First-principles data

## TaNbW6 (space group Imm2), (010) surface, 11.2 Å film
r²SCAN+SOC results
remark: doubtful: it includes the strain energy of another functional's geometry
specific surface energy: 3.34 J/m2

## rhombohedral ordered Ga0.75Al0.25N (11-20) surface (space group R3m, No. 160), 7.9 Å thick film
DFT-r2SCAN results
specific surface energy: 2.14 J/m2

## Zr6CuAs2 (space group P-62m), (10-10) surface, 12.8 Å film
DFT (LDA) results
remark: doubtful: it includes the strain energy of another functional's geometry
specific surface energy: 1.86 J/m2

## monoclinic Mn3NaO6 (010) surface (space group C2/m, No. 12), 4.2 Å thick film
PBEsol+SOC results
remark: doubtful: it includes the strain energy of another functional's geometry
specific surface energy: 1.39 J/m2

## tetragonal Mg3Ru (100) surface (space group I4/mmm, No. 139), 4.1 Å thick film
DFT-PBEsol results
specific surface energy: 0.91 J/m2

## hexagonal YH3O3 (space group P63/m), (0001) surface, 3.5 Å film
DFT-PBEsol results
specific surface energy: 0.31 J/m2

## cubic CuMg2Ni (110) surface (space group Fm-3m, No. 225), 8.7 Å thick film
DFT-r2SCAN results
specific surface energy: 1.18 J/m2

## rhombohedral AlCCr2 (11-20) surface (space group R3m, No. 160), 5.6 Å thick film
HISS results
remark: doubtful: it includes the strain energy of another functional's geometry
specific surface energy: 0.57 J/m2

## trigonal Pt2Rh7 (10-10) surface (space group P-31m, No. 162), 8.1 Å thick film
MACE-MPA-0 (machine-learned potential) results
specific surface energy: 2.32 J/m2

## TiRhCoSn (space group F-43m), (110) surface, 4.4 Å film
rVV10 results
remark: not the ground state; doubtful: it includes the strain energy of another functional's geometry
specific surface energy: 1.43 J/m2

## Y3RhPd2In2Sn (space group Amm2), (010) surface, 19.7 Å film
PET-OMat-S (machine-learned potential) results
specific surface energy: 1.20 J/m2

## hexagonal Co3CuNi3 (0001) surface (space group P63/m, No. 176), 10.0 Å thick film
EAM (force field) results
specific surface energy: 1.79 J/m2

## PtZnIn (space group F-43m), (110) surface, 6.5 Å film
HSE12s+SOC results
remark: doubtful: it includes the strain energy of another functional's geometry
specific surface energy: 0.98 J/m2

## Ga4P3Sb (space group Cm), (010) surface, 5.9 Å film
r²SCAN+D3(BJ)+SOC results
remark: doubtful: it includes the strain energy of another functional's geometry
specific surface energy: 0.92 J/m2

## triclinic Sb2Zn3 (100) surface (space group P-1, No. 2), 16.9 Å thick film
WC results
remark: doubtful: it includes the strain energy of another functional's geometry
specific surface energy: 0.37 J/m2

## tetragonal Hf5NbRh4 (110) surface (space group P4/mmm, No. 123), 9.3 Å thick film
DFT-PBEsol results
specific surface energy: 1.92 J/m2